Al2NI (P-6m2, #187) by DFT-LDA => energy of formation -0.5 eV/atom
Mg2CdSnO4 (Pmm2, #25) by vdW-DF => energy of formation -1.8 eV/atom
Ba4PbTi5O15 (P4/mmm) by GGA-PBE => energy of formation -2.9 eV/atom
TaHf2NbSi4 (Pmmm, #47) by PET-OMat-S (machine-learned potential) => energy of formation -0.3 eV/atom